DFT results

Within HSE06, Pb at the Sn position in strontium orthostannate (Sr2SnO4) in Cmce, #64 (substituted fraction x = 1/4) is found to have a unit-cell parameter a of 5.786 angstrom, a cell length b of 12.56 angstrom, a lattice constant c of 5.849 angstrom and a per-atom volume change ΔV/V0 of 2.502 %.
The (11-20) surface of Nb4B2SnGe in P-6m2 (6.5 Å film) was studied in r2SCAN, where its γ_surf equals 2.51 J m⁻².
Na substituting for Ir in NbIr in P4/mmm (1 in 16) was studied in HSE06, where its density of states within about 0.4 eV of the Fermi energy equals 0.561 states/eV per atom.
IrRh2Ni2Al5 in R3m, #160 was studied in r2SCAN, where its formation energy per atom equals -0.92 eV/atom.
Au at the Zn position in La4Ag3Zn in P4/mmm, #123 (substituted fraction x = 1/4) was studied in optB88-vdW (remark: doubtful: it includes the strain energy of another functional's geometry), where its substitution energy E_sub equals -0.94 eV.
The (100) surface plane of Ni7Ge2Si in I4/mmm, #139 (7.2 Å thin film) was studied in LDA (remark: doubtful: it includes the strain energy of another functional's geometry), where its γ_surf equals 1.88 J m⁻².
YSc2N3 in P4/nmm, #129 was studied in MACE-MPA-0 (machine-learned potential), where its cell volume per atom equals 12.7 A^3/atom.
The (110) surface plane of Ti2CrZn in P4/mmm, #123 (6.5 Å thin film) was studied in vdW-DF2 (remark: doubtful: it includes the strain energy of another functional's geometry), where its γ_surf equals 1.94 J m⁻².
Ge at the Te position in cinnabar mercury telluride (8.33% Ge doping) was studied in B3LYP, where its calculated electronic gap between occupied and empty levels equals 0.883 eV.
Within r2SCAN+rVV10, Mo at the Ru position (8-fold site) in V4Ru3Co in P4/mmm, #123 (substituted fraction x = 1/12) is found to have a substitution energy E_sub of -0.12 eV.
A neutral In vacancy (site 1 of 2) in Mg7In4Sn in P-3m1 (48-atom cell, from the pure elements) was studied in r2SCAN+D3(BJ) (remark: doubtful), where its formation enthalpy equals 1.17 eV.
The (0001) surface plane of GdCd3 in P63/mmc, #194 (4.9 Å thin film) was studied in PBEsol+SOC, where its density of states within about 0.2 eV of the Fermi energy equals 1.714 states/eV per atom, its largest local spin magnetic moment μ_spin equals 6.838 Bohr magnetons and its largest orbital moment magnitude on any atom equals 0.209 Bohr magnetons.